Computed values

wurtzite-type Al₀.₇₅Sc₀.₂₅N doped with calcium on 2.08% of the cation sites and oxygen on 2.08% of the anion sites, fully relaxed, single Al₃₅Sc₁₂CaN₄₇O SQS
functional: r2SCAN+rVV10
remark: the same calculation in HSE06 missed its lab check
calculated electronic band gap (counting any defect levels): 3.62 eV

polar Pca2₁ phase of ZrO₂ with 3.12 cat.% Ce, fully relaxed, single Zr₃₁CeO₆₄ SQS
functional: HSE06 on r2SCAN+rVV10 geometries
remark: not checked against measurements
calculated electronic band gap (counting any defect levels): 4.03 eV

monoclinic (P21/c) ZrO2 with Mg on 3.12% of the cation sites and compensating vacancies on 1.56% of the O sites, clamped to the polar phase's (111) plane at +1% biaxial strain, in its own lowest orientation, one quasi-random Zr31MgO63 cell
functional: DFT (r2SCAN)
remark: not checked against measurements; the monoclinic phase is strongly distorted
calculated electronic band gap (counting any defect levels): 3.94 eV

polar orthorhombic (Pca21) Hf0.5Zr0.5O2 with Ce on 6.25% of the cation sites, clamped to the polar phase's (111) plane at -2% biaxial strain, in its own lowest orientation, one quasi-random Hf15Zr15Ce2O64 cell
functional: DFT (r2SCAN)
remark: not checked against measurements
calculated electronic band gap (counting any defect levels): 2.41 eV

anatase TiO₂ supercell of 8 formula units with 1 Ti replaced by Ga and 1 Li added interstitially, lowest-energy configuration found, zero stress, space group P222
functional: HSE06 on r2SCAN+rVV10 geometries
remark: not checked against measurements
calculated electronic band gap: 3.57 eV

polar Pca2₁ phase of ZrO₂ with 3.12 cat.% Si, zero stress, single Zr₃₁SiO₆₄ SQS, lowest-energy unconstrained switching path found, 32 f.u. reversed
functional: HSE06 on r2SCAN+rVV10 geometries
calculated electronic band gap (at the transition state): 5.51 eV

rock salt Ga0.75Sc0.25N with In on 2.08% of the cation sites, stress-free, one quasi-random Ga35Sc12InN48 cell
functional: HSE06 on r2SCAN+rVV10 geometries
remark: this method missed its lab check
calculated electronic band gap (counting any defect levels): 2.69 eV

layered hexagonal (held flat) ZnO with Sr on 8.33% of the cation sites, stress-free, one quasi-random Zn44Sr4O48 cell
functional: HSE06 on r2SCAN+rVV10 geometries
remark: this method missed its lab check
calculated electronic band gap (counting any defect levels): 2.79 eV

Pca2_1 ZrO₂:Ce (6.25% of cation sites) with the dopants placed in successive adjacent cation planes perpendicular to the polar phase's c axis, Zr₃₀Ce₂O₆₄ cell at its equilibrium lattice parameters
functional: hybrid DFT (HSE06)
remark: not checked against measurements
calculated electronic band gap (counting any defect levels): 4.11 eV

wurtzite GaN with Y on 16.7% of the cation sites, (0001) film at -2% biaxial strain, one quasi-random Ga40Y8N48 cell, uniform polarization reversal through the layered hexagonal structure
functional: HSE06 on r2SCAN+rVV10 geometries
calculated electronic band gap (at the transition state): 2.80 eV

Hf₀.₅Zr₀.₅O₂ (polar orthorhombic Pca2₁) doped with Fe on 18.8% of the cation sublattice and charge-balanced by vacancies on 4.69% of O sites, fully relaxed, single Hf₁₃Zr₁₃Fe₆O₆₁ SQS
functional: HSE06 on r2SCAN+rVV10 geometries
remark: not checked against measurements
calculated electronic band gap (counting any defect levels): 3.33 eV

Sc-W co-doped m-Hf₀.₅Zr₀.₅O₂ (P21/c), 6.25 cat% Sc and 3.12 cat% W, fully relaxed, single Zr₁₅Hf₁₄Sc₂WO₆₄ SQS
functional: r2SCAN+rVV10
remark: not checked against measurements
calculated electronic band gap (counting any defect levels): 2.82 eV

La/F co-substituted anatase TiO₂ with 2 La on the Ti sublattice and 2 F on the O sublattice per 8 f.u., most stable ordering identified (P-1), optimized at zero stress
functional: DD-PBE0 on r2SCAN+rVV10 geometries
remark: not checked against measurements; the anatase cell is partly reconstructed
calculated electronic band gap: 4.18 eV

(Ga, V) co-doped rutile TiO₂ with 1 Ga and 1 V on Ti sites in 8 formula units, lowest-energy configuration found, zero stress, space group P1
functional: r2SCAN+rVV10
remark: not checked against measurements
calculated electronic band gap: 2.00 eV

van der Waals stack of 3 WS₂ monolayers in AbA/BcB/AbA registry, registry given bottom first, anions in caps
functional: r2SCAN+rVV10
remark: not checked against measurements
calculated electronic band gap: 1.38 eV

planar-constrained hexagonal h-GaN with 4.17% of the cations replaced by B, εxx = εyy = +1% referred to the wurtzite phase's (0001) plane, one SQS realization, Ga₄₆B₂N₄₈
functional: HSE06 on r2SCAN+rVV10 geometries
remark: this method missed its lab check
calculated electronic band gap (counting any defect levels): 3.28 eV